{"compound": "BCuO2", "space_group": "I-42d", "system": "Al at the B position, substituted fraction x = 1/10", "method": "r²SCAN+rVV10", "ΔE_sub [eV]": -1.8}
{"compound": "Ir2La6RhRu", "space_group": "R3", "system": "Zr at the La position (site 2 of 2), substituted fraction x = 1/18", "method": "r2SCAN", "ΔE_sub [eV]": 0.5}
{"compound": "CaF6Mn", "space_group": "P312", "system": "Bi at the Ca position, substituted fraction x = 1/6", "method": "vdW-DF", "remark": "doubtful: it includes the strain energy of another functional's geometry", "ΔE_sub [eV]": 5.7}
{"compound": "NiAs-type AuSn", "system": "Cu at the Au position, substituted fraction x = 1/16", "method": "PBEsol", "ΔE_sub [eV]": 0.3}
{"compound": "Al5NiPd4", "space_group": "P4/mmm", "system": "In at the Al position (site 1 of 3), substituted fraction x = 1/20", "method": "PET-OMat-S (machine-learned potential)", "ΔE_sub [eV]": 1.1}
{"compound": "LaMgRhSi2", "space_group": "I-4m2", "system": "Ge at the Si position, substituted fraction x = 1/10", "method": "HSE06", "ΔE_sub [eV]": 0.0}
{"compound": "Co12P7Zr2", "space_group": "P-6", "system": "Nb at the Zr position (18-fold site), substituted fraction x = 1/4", "method": "optPBE-vdW", "remark": "doubtful: it includes the strain energy of another functional's geometry", "ΔE_sub [eV]": 1.5}
{"compound": "wurtzite-stannite Cu2GeHgS4", "space_group": "Pmn21", "system": "Ga at the Ge position, substituted fraction x = 1/4", "method": "HSE06", "ΔE_sub [eV]": -0.2}